rhombohedral Tl₃Bi₃PaS₈ [#166] / r²SCAN+rVV10 / shortest Pa–S bond length: 2.74 angstrom / shortest Bi–S bond length: 2.83 angstrom / shortest Tl–S bond length: 3.18 angstrom
V2Si2O7 [P-1] / r²SCAN+U / shortest Si–O bond length: 1.59 angstrom / shortest V–O bond length: 1.96 angstrom
tetragonal In₉Ga₂Sn [#123] / r²SCAN / shortest In–Ga bond length: 3.20 angstrom / shortest In–In distance: 3.20 angstrom / shortest In–Sn bond length: 3.20 angstrom
orthorhombic AgAu₆Ga₂ [#38] / r²SCAN / shortest Au–Ga bond length: 2.67 angstrom / shortest Ag–Au bond length: 2.76 angstrom / shortest Au–Au distance: 2.84 angstrom
monoclinic CaTi₂TeO₈ [#12] / r²SCAN / shortest Ti–O bond length: 1.77 angstrom / shortest Te–O bond length: 1.91 angstrom / shortest Ca–O bond length: 2.28 angstrom
ZrTi3 [Cmcm] / r²SCAN / shortest Ti–Ti distance: 2.94 angstrom / shortest Zr–Ti bond length: 2.94 angstrom
orthorhombic Y₅Fe₂S₂ [#63] / r²SCAN / shortest Fe–Fe distance: 2.31 angstrom / shortest Y–S bond length: 2.86 angstrom / shortest Y–Fe bond length: 2.89 angstrom
Ti2O(PO4)2 [C2/m] / r²SCAN / shortest P–O bond length: 1.51 angstrom / shortest Ti–O bond length: 1.85 angstrom
tetragonal Ti₈PdAu₃ [#123] / r²SCAN / shortest Ti–Pd bond length: 2.73 angstrom / shortest Ti–Ti distance: 2.80 angstrom / shortest Ti–Au bond length: 2.84 angstrom
triclinic Na₂PdIrF₈ [#2] / r²SCAN / shortest Ir–F bond length: 1.91 angstrom / shortest Pd–F bond length: 1.95 angstrom / shortest Na–F bond length: 2.23 angstrom
rhombohedral K₃Ag₃CdBr₈ [#166] / r²SCAN+rVV10 / shortest Cd–Br bond length: 2.81 angstrom / shortest Ag–Br bond length: 2.89 angstrom / shortest K–Br bond length: 3.21 angstrom
tetragonal FeNi₆Al [#123] / r²SCAN / shortest Fe–Ni bond length: 2.47 angstrom / shortest Ni–Ni distance: 2.47 angstrom / shortest Ni–Al bond length: 2.49 angstrom
monoclinic Hg₃CrO₄S₂ [#14] / r²SCAN / shortest Cr–O bond length: 1.64 angstrom / shortest Hg–S bond length: 2.39 angstrom
orthorhombic K₂TlCuCl₄ [#63] / r²SCAN+rVV10 / shortest Cu–Cl bond length: 2.33 angstrom / shortest K–Cl bond length: 2.95 angstrom / shortest Tl–Cl bond length: 3.22 angstrom
hexagonal IrIn₆Ge₂ [#189] / r²SCAN / shortest Ir–In bond length: 2.80 angstrom / shortest In–Ge bond length: 2.82 angstrom
Au4GaSb [P-1] / r²SCAN / shortest Au–Ga bond length: 2.55 angstrom / shortest Au–Sb bond length: 2.87 angstrom
Sr3Co2NbO9 [C2] / r²SCAN+U / shortest Co–O bond length: 1.78 angstrom / shortest Nb–O bond length: 1.92 angstrom / shortest Sr–O bond length: 2.58 angstrom
tetragonal Sr₂Ga₅Ge₃ [#115] / r²SCAN / shortest Ga–Ge bond length: 2.54 angstrom / shortest Ge–Ge distance: 2.63 angstrom / shortest Ga–Ga distance: 2.65 angstrom / shortest Sr–Ga bond length: 3.39 angstrom
tetragonal ZrAuGe₂ [#129] / r²SCAN / shortest Au–Ge bond length: 2.76 angstrom / shortest Ge–Ge distance: 2.77 angstrom / shortest Zr–Ge bond length: 2.84 angstrom
orthorhombic rubidium calcium tribromide [#62] / r²SCAN+rVV10 / shortest Ca–Br bond length: 2.86 angstrom / shortest Rb–Br bond length: 3.42 angstrom
Ca2Pd4InSn [P-3m1] / r²SCAN / shortest Pd–In bond length: 2.73 angstrom / shortest Pd–Sn bond length: 2.73 angstrom / shortest Ca–Pd bond length: 2.96 angstrom
rhombohedral Ca₂Pd₃Bi [#166] / r²SCAN / shortest Pd–Bi bond length: 2.79 angstrom / shortest Ca–Pd bond length: 3.29 angstrom
Rb2PbRhCl8 [P-1] / r²SCAN+rVV10 / shortest Rh–Cl bond length: 2.34 angstrom / shortest Pb–Cl bond length: 2.63 angstrom / shortest Rb–Cl bond length: 3.20 angstrom
trigonal LaCr(PO₄)₂ [#147] / r²SCAN+U / shortest P–O bond length: 1.53 angstrom / shortest Cr–O bond length: 1.96 angstrom / shortest La–O bond length: 2.66 angstrom